First-principles data

We ran r2SCAN+rVV10//rev-vdW-DF2 on CH3C(CH2)NH on the Ni/Si-terminated (111) surface of NiSi (remark: the same calculation in rev-vdW-DF2 missed its lab check) and found that its formation energy relative to CH4(g), NH3(g) and H2(g) is 1.30 eV. We ran r2SCAN+rVV10 on the reaction Si-O + H2O → Si-OH + H-O of one molecule with one Si-O bond in glassy SiO2 of low density (with the unreacted molecule near a typical 1.61 Å bond between the Si to be attacked (4 O neighbors) and the leaving O (2 Si neighbors, bond angle 146°)) (remark: the glass is a bond-switching model) and found that its QTAIM charge of the attacked Si center is 3.26 e, its Bader charge on the leaving O atom is -1.64 e, its partial charge (Bader) on the molecule's O is -1.22 e and its partial charge (Bader) on the transferred H is 0.61 e. We ran r²SCAN on an O atom (bonded to 2 In and 1 Zn; 2.63 Å from the defect) at an O vacancy (charge +2; the missing O was bonded to 2 In and 2 Zn; nearest metals In at 2.2 Å, Zn at 2.5 Å, Zn at 2.5 Å, In at 2.7 Å and In at 3.2 Å) in amorphous In-Zn oxide (In:Zn = 1:3) (remark: not checked against measurements; a learned potential made the glass; without the cell's charged background, about 0.2 eV higher per unit of positive charge; with the core hole its sign may differ) and found that its initial-state O 1s core-level binding energy shift relative to the O average in the defect-free film is 0.06 eV and its initial-state ΔBE(O 1s) vs. the same atom without the defect is 0.24 eV. When gaseous W(OMe)2⁻ (quartet, anion of: dimethoxotungsten) is calculated with r2SCAN-D4//ωB97X-D3(BJ) (remark: the ion is at best metastable), the ΔE_elec (doublet − quartet) is 0.10 eV. We ran rev-vdW-DF2 on HN(CH3)2 adspecies on the Si termination of Mo5Si3(110) and found that its d_min(N–Mo), adsorbate N to surface Mo is 2.37 Å and its C–N bond length in the adsorbate is 1.48 Å. We ran r2SCAN+rVV10 on the reaction Si-N + NH3 → Si-NH2 + H-N of one molecule with one Si-N bond in Hf2Si2O5N2 in non-crystalline form (at one 1.72 Å bond picked as typical, with the attacked Si bonded to 2 O and 2 N, and the leaving N to 3 Si at angles of 109° and 128° to the bond, with the molecule beside it, before it reacts) (remark: a learned potential made the glass) and found that its distance between the attacked Si and the leaving N is 1.76 Å, its interatomic distance from the attacked Si center to the N of the reacting molecule is 1.93 Å, its r(N_mol···H_transferred) is 1.02 Å and its interatomic distance between the departing N and the migrating H is 2.73 Å. We ran PBEsol ΔSCF on r2SCAN+rVV10 geometries on an Al atom (bonded to 2 C and Cl, and to 3 O of the surface) of intact adsorbed AlMe2Cl on Al2O3(0001) (α phase, clean surface) (adsorption density 0.73 nm⁻²) (remark: not checked against measurements) and found that its chemical shift of the aluminum 2p3/2 binding energy relative to aluminum bound to 2 C and Cl in vapour-phase dimethylaluminium chloride is -0.56 eV. When the tungsten-zinc pair (W_In–Zn_Ga) in monoclinic indium gallium zinc oxide (space group P2/m) (ordered cations, ground-state configuration in each charge state) is calculated with HSE (remark: the supercell may bias an open shell's anisotropy; not checked against measurements), the minimum principal component of the elastic dipole tensor for q = 0 (positive = expansive) is -0.7 eV, the intermediate eigenvalue of the elastic dipole tensor in charge state 0 (positive for lattice expansion) is 0.6 eV and the maximum eigenvalue of the elastic dipole tensor Pij for q = 0 (positive = expansive) is 1.6 eV. We ran rev-vdW-DF2 on the reaction Ir(hfac)(CO)2* + O* → Ir(CF3C(O)CC(CF3)O)(CO)2* + OH* on Ir(111) (hfac: hexafluoroacetylacetonate) (remark: this method missed its lab check) and found that its activation energy Ea (reference: reactants adsorbed separately) is 1.55 eV. When an unsupported 8-cation-layer (101) slab cleaved from ferroelectric o-Hf0.5Zr0.5O2 (Pca21) (polar axis c, Hf and Zr in alternate planes, at -3% biaxial strain, with 1 × (OH⁻ added on the positive face and H⁺ added on the negative face) per 35 Å² cell) is calculated with one-shot HSE06 on r2SCAN+rVV10 orbitals and geometries (remark: not checked against measurements), the surface energy γ (mean of both faces, relative to the equally strained crystal and free H2O at 0 K) is 1.1 J m⁻², the energy relative to the bulk monoclinic (P21/c) phase without strain and free H2O at 0 K is 434.6 meV per cation and the bulk energy difference ΔE (equally strained parent crystal minus unstrained monoclinic P21/c) is 144.4 meV per cation. We ran optB88-vdW//rev-vdW-DF2 on atomic H adsorbed on Si-terminated C54-TiSi2(111) precovered with 4.4 CH3CH(CH3)O per nm² (A = 1.36 nm²) (remark: the same calculation in rev-vdW-DF2 missed its lab check on clean surfaces; the surface itself rearranges; the layer has a lower arrangement that the search missed; the search may have missed a lower arrangement of the layer) and found that its reaction energy of formation from gaseous H2 is -0.40 eV and its adsorption energy penalty vs. the clean surface (positive = weaker binding) is -0.15 eV. When the gas-phase dissociative ionization e⁻ + Sn(allyl)Cl3 → SnCl3⁺ + allyl + 2 e⁻ is calculated with B2GP-PLYP-D3(BJ)//ωB97X-D3(BJ) (remark: not checked against measurements), the thermodynamic threshold energy at 0 K is 10.96 eV. When GaEt3 adsorbed on bare TiN(111), ending in Ti (coverage 1.08 per nm², reacted: split into GaC2H5 (on Ti), 2 × C2H2 (on Ti) and 6 × H (on Ti), 2 Ga-C and 6 C-H bonds opened) is calculated with vdW-DF2 (remark: the same calculation in r2SCAN+rVV10 missed its lab check; other products may be lower), the reactive adsorption energy from the gas (negative if exothermic) is -9.49 eV. We ran r2SCAN on r2SCAN+rVV10 geometries on a surface Si atom (bonded to 3 Si, and to Hf of the adsorbate; 0.3 Å below the adsorbate-free surface's top heavy atom) beside the adsorbed product of the step Hf(NEtMe)4 → Hf(NEtMe)3* + NEtMe* on bare Si(100) in the p(2×2) buckled-dimer reconstruction (adsorption density 0.85 nm⁻²) (remark: the product may have lower forms) and found that its Si Bader charge (ground state) is -0.28 e and its Bader charge on Si in the core-hole state, including the charge of the hole is -1.40 e. We ran scalar-relativistic ωB97M-V on an isolated pair of neutral Cr and Se atoms (lowest electronic state found, relative to the separate atoms) (remark: not checked against measurements) and found that its interaction energy at a separation of 1.2 Å is 44.25 eV, its interaction energy at a separation of 1.3 Å is 27.54 eV, its interaction energy at a separation of 1.4 Å is 16.64 eV, its interaction energy at a separation of 1.5 Å is 9.554 eV, its interaction energy at a separation of 1.6 Å is 4.976 eV and its interaction energy at a separation of 1.8 Å is -0.054 eV. We ran HSE06 on r2SCAN geometries on a Zn atom (bonded to 4 O; 3.89 Å from the defect) at an O vacancy (charge 0; the missing O was bonded to 3 In; nearest metals In at 1.8 Å, In at 1.9 Å, In at 2.5 Å, In at 3.2 Å and Zn at 3.5 Å) in amorphous In-Ga-Zn oxide (In:Ga:Zn = 2:1:2) (remark: such values missed their lab check; a learned potential made the glass) and found that its nuclear quadrupole coupling constant C_Q of ⁶⁷Zn is 25.3 MHz. We ran transition-state theory on rev-vdW-DF2//r2SCAN+rVV10 on the reaction HfCpCl3 → Hf(C5H5)Cl2* + Cl* (HfCpCl3 = trichloro(cyclopentadienyl)hafnium) on clean (110) surface of tungsten (surface cell area 1.13 nm², p = 10 Pa) (remark: this method missed its lab check on sticking probabilities; an upper limit; no saddle was found) and found that its log10 of the reactive uptake coefficient at 250 °C is 0.0. When WOF* → WF* + O* on the Si-terminated tetragonal WSi2(112) surface is calculated with optB88-vdW//rev-vdW-DF2 (remark: this method puts whole depositions too far uphill; the surface itself rearranges), the ΔE of reaction with adsorbates at infinite separation is 0.05 eV. When an isolated pair of neutral Rb and La atoms (lowest electronic state found, head-on collision, by centre-of-mass energy) is calculated with scalar-relativistic Hartree-Fock (remark: not checked against measurements), the minimum internuclear distance at a collision energy of 1 eV is 2.933 Å, the minimum internuclear distance at a collision energy of 3 eV is 2.484 Å, the minimum internuclear distance at a collision energy of 10 eV is 2.051 Å, the minimum internuclear distance at a collision energy of 30 eV is 1.673 Å, the minimum internuclear distance at a collision energy of 100 eV is 1.293 Å and the minimum internuclear distance at a collision energy of 300 eV is 0.976 Å. When the (111) surface of cubic bixbyite In2O3, initially clean, following adsorption of 1.7 HF nm⁻² (cell area 1.78 nm²) is calculated with r2SCAN+rVV10 (remark: from a provisional projection), the average ICOHP of the H-O bonds for added H coordinated to 1 O is -9.33 eV and the mean H-O bond order (ICOBI) for added H bonded to 1 O is 0.83. When trisilylamine adsorbed on bare InP(110) (non-dissociative adsorption, θ = 0.68 nm⁻²) is calculated with rev-vdW-DF2//r2SCAN+rVV10 (remark: the same calculation in r2SCAN+rVV10 missed its lab check), the adsorption energy (negative if bound) is -0.70 eV. We ran rev-vdW-DF2 on NH3 adsorbed on Si-terminated PtSi(011) (axes b < a < c) (remark: this method missed its lab check) and found that its adsorption energy E_ads (negative = bound) is -1.19 eV. We ran RPBE//r2SCAN+rVV10 on the etch step *AlCl + *Cl → AlCl2(g) (the Al is an adatom, and takes Cl from the terrace) on Al(111) + 3.6 Cl nm⁻² (terrace) (cell area 1.10 nm²) (remark: not checked against measurements; other bonds change too; the open-shell product is less sure) and found that its desorption energy (E_des) of the gas-phase product is 1.44 eV. We ran RPBE//rev-vdW-DF2 on the reaction Ru(hfac)2* + O* → Ru(CF3C(O)CC(CF3)O)(hfac)* + OH* on Ru(0001) (hfac: hexafluoroacetylacetonate) and found that its activation energy Ea (reference: reactants adsorbed separately) is 2.11 eV. We ran LAK on monoclinic Pd5B2 (space group C2/c) (r2SCAN-optimized geometry with lattice parameters b < c < a) and found that its constant-mean-free-path ρλ (harmonic mean over the three principal axes) is 15.0 ×10⁻¹⁶ Ω m². When gaseous TiCp2(NH2)2 is calculated with PBE0-D3(BJ), the molecular dipole is 0.03 D, the HOMO level is -5.49 eV, the calculated frontier orbital energy gap is 4.94 eV, the ZPE is 582.1 kJ/mol, the standard entropy S° at 298 K is 457 J/(mol K) and the ω of the strongest IR band (harmonic) is 821 1/cm. We ran CCSD(T)//ωB97X-D3(BJ) on the bimolecular gas-phase abstraction step CF3 + SiHCl3 → CHF3 + SiCl3 (remark: the same calculation in ωB97M-V missed its lab check on activation energies) and found that its Δ‡H at 298 K (doublet PES, referenced to separated reactants) is 27.0 kJ/mol. We ran r2SCAN+rVV10 on WOCl4 adsorbed on the clean Cu(111) surface (non-dissociative adsorption, θ = 1.14 nm⁻²) (remark: partly dissociated, with a bond stretched by over 18%) and found that its E_def(surface) is 0.13 eV, its adsorbate distortion energy is 2.62 eV, its interaction energy of the deformed adsorbate and surface is -5.04 eV, its nonlocal dispersion component of E_ads is -0.74 eV, its ΔZPE_ads is -0.01 eV and its ω_max of the adsorbate (harmonic) is 930 1/cm. When a copper interstitial in 4H-carborundum (4H, q = +1, without phonon-carrier scattering, isotropic average) is calculated with HSE06 (partly with r2SCAN force constants) + T-matrix and Boltzmann transport (remark: the same calculation in r2SCAN missed its lab check on dopants that give free carriers; the defect's scattering is probably a little low; rough, as it's largely extrapolated to long waves; from a small supercell, whose images affect the defect strongly), the lattice thermal conductivity κL (300 K, 1e21 defects/cm³) is 72.0 W/m·K. We ran r2SCAN-D4//ωB97X-D3(BJ) on the gas-phase oxidative addition Ir(acac)(cod) + NH3 → IrH(acac)(NH2)(cod) (acac: acetylacetonate, cod: 1,5-cyclooctadiene) (remark: the same calculation in ωB97M-V missed its lab check on transition metals' reaction enthalpies; a species has a lower, rearranged form) and found that its enthalpy change of the reaction at 298 K is 40.0 kJ/mol. When the surface step CH2OH(ads) → CH2(ads) + OH(ads) on CsCl-structured RuSi(110) with mixed Ru/Si termination is calculated with harmonic transition-state theory on rev-vdW-DF2 (remark: this method missed its lab check on barriers), the log10(k1/s⁻¹), forward step, T = 200 °C is 9.6, the log10(k1/s⁻¹), forward step, T = 300 °C is 10.2, the log10(k1/s⁻¹), forward step, T = 400 °C is 10.6 and the base-10 logarithm of the per-site reverse rate constant in s⁻¹ at 300 °C and unit coverages is 4.8. When a Zn atom (bonded to 4 O; 3.98 Å from the defect) (the higher in shift of 2 such) at interstitial H (charge +1; as a hydroxyl; nearest metals Zn at 2.3 Å, In at 2.6 Å, In at 2.8 Å, In at 2.9 Å and Zn at 3.2 Å) in amorphous indium zinc oxide with an atomic In:Zn ratio of 1:2 is calculated with r²SCAN (remark: not checked against measurements; a learned potential made the glass; without the cell's charged background, about 0.2 eV higher per unit of positive charge; with the core hole its sign may differ), the initial-state Zn 1s core-level binding energy shift relative to the Zn average in the defect-free film is 0.42 eV and the initial-state ΔBE(Zn 1s) vs. the same atom without the defect is 0.15 eV.